Calculated properties

[B3LYP-D4/C-PCM with no outer waters] aqueous [Y(NO3)(H2O)7]²⁺, capped square antiprismatic, singlet, ligand bound by 2 O; ligand, in any protonation state: nitrate: shortest Y–O bond distance to the ligand = 2.469 angstrom, longest bond length from Y to the ligand's O = 2.564 Å, shortest Y–O(aqua) bond length = 2.393 angstrom, longest Y–O(H2O) bond = 2.447 angstrom